Calculated properties

Crystal	Symmetry	Case	Theory	Remark	Configurational energy (I-4 ordering taken as zero) [meV per atom]
BeGe₂HgP₄	Ama2	-	r2SCAN	-	26.20
Al₂MgSe₄	I-42m	-	PBEsol	-	16.68
SnGeSi6	C2	C2 order	HSEsol	doubtful: it includes the strain energy of another functional's geometry	-1.783
GaLiSe₄Sn	Aem2	-	r²SCANh	doubtful: it includes the strain energy of another functional's geometry	51.58